Computed values

hexagonal TiMg$_2$ in P6/mmm / EAM (force field) / bulk modulus 76 GPa
Al2SSe2 in I41md / DFT-r2SCAN / density 2.961 g/cm³ / lattice constant a 6.984 Å / lattice constant c 11.22 Å / mean distance from Al to its 4 nearest neighbours 2.378 Å
hexagonal MoCo$_3$ in P6$_3$/mmc, with the lattice vectors of MoRh$_3$ / HSE12s / computed band gap 0.00 eV
orthorhombic CaMgSe$_2$ in Cmcm / DFT-HSE06 / formation energy -1.73 eV/atom
NaCl-type CdS, [111] axis strained uniaxially by -1% / PBEsol on HSE06 bands + spin-orbit coupling / electron mobility at 300 K (mean over directions) 196.5 cm²/(V s) / electron mobility at 300 K (along the stress) 195.5 cm²/(V s) / electron mobility at 300 K (across the stress, on average) 196.9 cm²/(V s); vs expt.: unstrained CdS (hexagonal, P63mc): electron mobility = 300 cm²/(V s) (300 K)
tetragonal In$_4$Ge$_2$TeS in I$\bar{4}$ / MACE-MPA-0 (machine-learned potential) / formation energy -0.18 eV/atom
tetragonal SrTiPt$_2$Ga in I$\bar{4}$m2, biaxial ε$_∥$ = -0.5%, (001) plane / HISS / computed band gap 0.00 eV
rhombohedral SrGaB$_2$O$_6$ in R$\bar{3}$, biaxial ε$_∥$ = +0.5%, (0001) plane / DFT-r2SCAN / lattice constant a 4.881 Å / lattice constant c 16.51 Å / density 4.020 g/cm³ / mean distance to the nearest neighbour 1.546 Å / shortest distance from Ga to its first shell of neighbours 1.976 Å / longest distance from Ga to its first shell of neighbours 1.976 Å
Si2Se3S in C2 / DFT-PBEsol / mean electron effective mass 0.48 m_e
cubic HgO$_2$ in Pa$\bar{3}$, under an applied pressure of 5 GPa / DFT-r2SCAN (remark: without LO-TO splitting) / highest zone-center phonon frequency 835 cm-1
CaSnSSe in Pmm2 / DFT-r2SCAN / formation energy -1.38 eV/atom
orthorhombic Zr$_4$PtCu in Cmmm / DFT-HSE06 / volume 19.7 Å³/atom